## L12 TaIr3 (Pm-3m)
PET-OMAD-S (machine-learned potential) results
K_0: 323 GPa

## In2NP (P3m1)
PET-OMAD-S (machine-learned potential) results
K_0: 85 GPa